DFT results

- Ir2RhZr (P4/mmm): r2SCAN cell volume per atom 15.4 Å3/atom
- C12H13NOS (P21): HSE06 theoretical energy gap 3.83 eV
- C14H16FeN2O6 (P21/c): r²SCAN+rVV10 2p orbital population per C atom (occupied states) 2.4, VBM-referenced center of mass of the occupied C 2p partial DOS -6.81 eV, 2p orbital population per O atom (occupied states) 4.8, VBM-referenced center of mass of the occupied O 2p partial DOS -6.04 eV
- La2NiPdSi4 (Amm2): r2SCAN average net Bader charge per La atom 1.50 e, average net Bader charge per Ni atom -0.70 e, average net Bader charge per Pd atom -1.19 e, average net Bader charge per Si atom -0.28 e
- AlPd4V (P4/mmm): r2SCAN maximum ρλ over the transport axes 21.7 ×10⁻¹⁶ Ω m²
- La6Ge2BiTe3 (C2/m): r²SCAN+rVV10 absolute value of the nuclear quadrupole coupling constant of bismuth 59.6 MHz, max. NQR freq. (Bi) 9.87 MHz
- Mg2NiRuAs2 (Ibam): r2SCAN principal EFG component Vzz at the As site -8.74 ×10²¹ V/m², ηQ(As) 0.19, absolute value of the nuclear quadrupole coupling constant of arsenic 65.7 MHz, max. NQR freq. (As) 33.1 MHz
- AuPd2Mg5 (Pbam): r2SCAN volume-specific absorption cross-section σ_abs/V of a small sphere in H₂O (400–700 nm) 23 μm²/μm³, volume-specific absorption cross-section σ_abs/V of a small sphere in H₂O (700–1350 nm) 2.5 μm²/μm³